We ran PBEsol on RaGaAs (P3m1) and found that its elastic constant C44 is 37.27 GPa, its Poisson's ratio (Hill average) is 0.270, its longitudinal speed of sound in a polycrystal is 3.141 km/s, its transverse speed of sound in a polycrystal is 1.763 km/s and its elastic Debye temperature is 189.3 K.

We ran r2SCAN on a neutral N vacancy in AgNO3 (R-3c) (30-atom cell) and found that its net spin moment of the cell is 1 μB and its largest spin moment on one atom is 0.282 μB.

We ran PBEsol+DMFT on cubic Laves phase NbCo2 and found that its largest lasting moment of a d shell in the paramagnet is 0.257 μB, its largest instantaneous moment of a d shell is 1.755 μB and its mass enhancement of the quasiparticles is 1.399.

When MoZr2N3 (P2_1/m) is calculated with rev-vdW-DF2 (remark: doubtful: it includes the strain energy of another functional's geometry), the formation energy is -1.43 eV/atom.

We ran r²SCAN+D3(BJ) on the (010) face of RbO2 (rubidium superoxide) (C2/c) (film thickness 9.0 Å) and found that its surface energy is 0.36 J/m2.

We ran r2SCAN on TiMoW4PtAl (Pm) and found that its transverse speed of sound in a polycrystal is 2.751 km/s and its elastic Debye temperature is 367.2 K.

We ran PET-OMAD-S (machine-learned potential) on CaRhBi (Pnma) and found that its formation energy is -0.60 eV/atom.

We ran r2SCAN on Ba2ScO4(100) (I4/mmm) (film thickness 8.3 Å) and found that its surface energy is 0.83 J/m2.

We ran HSE06 on the (0001) surface of C40 TiSi2 (P6222) (10.9 Å film) and found that its density of states within about 0.2 eV of the Fermi level is 0.296 states/eV per atom.

When Ru2CoNiGe4(010) (Cm) (film thickness 3.7 Å) is calculated with HSEsol, the work function is 4.94 eV.

When V2AgGa (P2_1/m) is calculated with LDA (remark: doubtful: it includes the strain energy of another functional's geometry), the formation energy is -0.02 eV/atom.

We ran HSEsol on TaNbWAl9 (Fmm2) and found that its density of states within about 0.4 eV of the Fermi level is 0.245 states/eV per atom.

When a two-dimensional crystal of InSbSe3 (P3m1) (layer count 1) is calculated with r²SCAN+D3(BJ)-ATM (remark: doubtful), the ionization energy is 5.45 eV.

We ran PBEsol on RuRhAl4 (Cmmm) (remark: doubtful: it relaxed to a cell whose proportions differ from the given one's by over 8%) and found that its computed band gap is 0.00 eV.

We ran PET-OMAD-S (machine-learned potential) on the (11-20) surface of Zr2GaC (R-3m) (4.9 Å film) and found that its surface energy is 2.28 J/m2.

When a Cr-for-W substitution (CrW) in MnWN2 (P6_3/mmc) (site fraction 1/8) is calculated with PBEsol+DMFT, the largest lasting moment of a d shell in the paramagnet is 3.243 μB and the largest instantaneous moment of a d shell is 3.550 μB.

When Ti substituting for Cd in CdP2 (Pna21) (1 in 8) is calculated with MACE-MPA-0 (machine-learned potential), the substitution energy is 0.10 eV.

We ran HSE06 on PdAuAgCu (P4mm) and found that its density of states within about 0.4 eV of the Fermi level is 0.197 states/eV per atom.

When an As-for-Se substitution (AsSe) (next to 3 Sn) in HfSnSe4 (P-3m1) (site fraction 1/16) is calculated with r²SCAN+D3(BJ) (remark: doubtful: the moment doesn't fit the electron count, so bands are partly filled on this k-mesh), the net spin moment of the cell is 0.778 μB and the largest spin moment on one atom is 0.187 μB.

When a F-for-N substitution (FN) (site 1 of 2) in Sc10Ge4N3 (I4/mmm) (site fraction 1/6) is calculated with SevenNet-l3i5 (machine-learned potential), the substitution energy is -1.21 eV.

We ran r2SCAN on CaPdAs2 (P2_1/m) and found that its density of states within about 0.4 eV of the Fermi level is 0.330 states/eV per atom.

We ran HSE06 on Ni2CuIn (I-4m2) and found that its density of states within about 0.2 eV of the Fermi level is 0.368 states/eV per atom and its mean Fermi velocity is 7.932 10⁵ m/s.

We ran vdW-DF on pyroxene-type iron metagermanate(110) (film thickness 13.0 Å) (remark: doubtful: it includes the strain energy of another functional's geometry) and found that its surface energy is 0.72 J/m2.

We ran HSE06 on CsScS2 (P63/mmc) and found that its lattice constant a is 3.878 Å, its lattice constant c is 15.84 Å, its density is 3.895 g/cm³, its mean distance to the nearest neighbour is 2.825 Å and its shortest distance between two atoms is 2.627 Å.

We ran r2SCAN on the (100) surface of Ta2Mo (C2/m) (4.0 Å film) (remark: doubtful) and found that its density of states within about 0.2 eV of the Fermi level is 1.415 states/eV per atom.

We ran TASK on the (110) surface of KTlSe3 (Cmc21) (6.0 Å film) and found that its electron affinity is 2.01 eV.

When a neutral Ag vacancy defect (VAg) in ZrAu6Ag (C2/m) (32 atoms/cell) is calculated with HSE06, the density of states within about 0.4 eV of the Fermi level is 0.344 states/eV per atom.

When a F-for-O substitution (FO) in CaTiO3 (calcium titanate) (R-3) (site fraction 1/24) is calculated with HISS, the computed gap between filled and empty levels is 3.180 eV, the net spin moment of the cell is 1 μB and the largest spin moment on one atom is 0.749 μB.

When BaSr4O5(010) (C2/m) (film thickness 5.5 Å) is calculated with PBEsol, the surface energy is 1.29 J/m2.

When Br substituting for O in CaAcOsO6 (P312) (1 in 18) is calculated with r2SCAN, the density of states within about 0.4 eV of the Fermi level is 0.307 states/eV per atom, the spin polarisation near the Fermi level is 63.29 % and the net spin moment of the cell is 4 μB.

When the (010) surface of Sr2SiO4 (P21/m) (14.2 Å film) is calculated with r2SCAN, the electron affinity is 1.49 eV.

We ran optPBE-vdW on BaMg2Ag2Ga2(10-11) (R-3m) (film thickness 3.9 Å) and found that its density of states within about 0.2 eV of the Fermi level is 0.592 states/eV per atom.